When Co0.59B0.35Sc0.06 amorphous alloy is calculated with r²SCAN (remark: a learned potential made the glass; the density missed its lab check), the mean coordination by solid-angle shells is 11.500 and the mean bond length by solid-angle shells is 2.358 Å.
We ran r²SCAN on La3RhGa in C2/m, No. 12 and found that its EFG tensor eigenvalue Vzz for Rh is 3.88 ×10²¹ V/m², its (Vxx − Vyy)/Vzz at the Rh site is 0.91, its EFG tensor eigenvalue Vzz for Ga is 6.25 ×10²¹ V/m², its (Vxx − Vyy)/Vzz at the Ga site is 0.30, its magnitude of the Ga quadrupole coupling constant is 25.8 MHz and its max. NQR freq. (Ga) is 13.1 MHz.
When trigonal Ta2C(0001)/monoclinic Ni3Sn4(100) is calculated with r2SCAN+rVV10, the work of separation W_sep is 3.48 J m⁻² and the contact potential Vc is 0.56 eV.
When EuTc2O8 in P-3m1 is calculated with r2SCAN+U, the TC is 2.4 K, the TMF is 3.1 K, the asymptotic Curie temperature is 3.1 K, the magnon energy bandwidth is 0.33 meV, the spin-wave stiffness is 1.4 meV Å² and the exchange stiffness coefficient is 0.02 pJ/m.